First-principles data

According to PBEsol ΔSCF on r²SCAN+rVV10 geometries, a Xe atom (no bond to the surface) of reacted XeF2 (split into Xe (with no bond to the surface) and 2 × F (on Hf)) on aminated monoclinic HfO2(001), with 3.8 bridging NH2 and 3.8 bridging OH per nm² (coverage 0.95 per nm²) (remark: its lab check passed, but had no case like this; the surface is metastable, as it has a lower form; other products may be lower) has a core-level Xe 3d5/2 binding energy (from the vacuum level of the adsorbate-free surface, calibrated to one measured line) of 674.94 eV.